Simulation summary

DFT-r2SCAN gives an In atom (with a share of the trapped electrons; neighbours O at 2.13, 2.16, 2.24 and 2.28 Å; nearest metal Zn at 2.85 Å; 1.81 Å from the defect) at an O vacancy (charge 0; the missing O was bonded to 3 In and 1 Zn; nearest metals In at 1.8 Å, Zn at 2.1 Å, In at 2.3 Å, In at 2.3 Å and Ga at 3.3 Å) in amorphous In-Ga-Zn oxide (In:Ga:Zn = 2:1:1) (remark: not checked against measurements; a learned potential made the glass; with the core hole its sign may differ) an initial-state In 1s binding-energy shift (relative to its element's mean in the defect-free film) of 0.29 eV and an initial-state In 1s binding-energy shift (relative to the same atom without the defect) of 0.92 eV.

DFT-r2SCAN gives an In atom (neighbours O at 2.14, 2.17, 2.23, 2.26 and 2.35 Å; H at 1.85 Å; nearest metal Zn at 3.11 Å; 1.85 Å from the defect) at interstitial H (charge -1; as H on metal; nearest metals In at 1.8 Å, In at 2.0 Å, Ga at 3.2 Å, Zn at 3.3 Å and Ga at 3.5 Å) in amorphous indium gallium zinc oxide with an atomic ratio of In:Ga:Zn = 3:1:1 (remark: not checked against measurements; a learned potential made the glass; usually not the lowest form at this charge; without the cell's charged background, about 0.2 eV higher per unit of positive charge; with the core hole its sign may differ) an initial-state In 1s binding-energy shift (relative to its element's mean in the defect-free film) of 0.08 eV and an initial-state In 1s binding-energy shift (relative to the same atom without the defect) of -0.07 eV.

DFT-r2SCAN gives an In atom (bonded to 6 O; 3.28 Å from the defect) at interstitial H (charge -1; as H on metal; nearest metals Ga at 1.7 Å, In at 2.3 Å, Ga at 2.9 Å, Ga at 3.2 Å and In at 3.3 Å) in amorphous In-Ga oxide (In:Ga = 3:1) (remark: not checked against measurements; a learned potential made the glass; usually not the lowest form at this charge; without the cell's charged background, about 0.2 eV higher per unit of positive charge; with the core hole its sign may differ) an initial-state In 1s binding-energy shift (relative to its element's mean in the defect-free film) of 0.08 eV and an initial-state In 1s binding-energy shift (relative to the same atom without the defect) of 0.20 eV.

DFT-r2SCAN gives an In atom (bonded to 5 O and 1 H; to 6 O without the defect; 2.04 Å from the defect) at interstitial H (charge -1; as H on metal; nearest metals In at 1.9 Å, In at 2.0 Å, In at 2.8 Å, In at 3.0 Å and In at 3.3 Å) in am-In2O3 (remark: not checked against measurements; a learned potential made the glass; usually not the lowest form at this charge; without the cell's charged background, about 0.2 eV higher per unit of positive charge; with the core hole its sign may differ) an initial-state In 1s binding-energy shift (relative to its element's mean in the defect-free film) of -0.16 eV and an initial-state In 1s binding-energy shift (relative to the same atom without the defect) of 0.08 eV.